Computed values

Q: What does HSE06 give for the (001) CaSi(PO4)2 surface [C2/m, no. 12] (half a plane of Ca termination above O, from the bulk band edges)?
A: The ionization energy is 5.88 eV.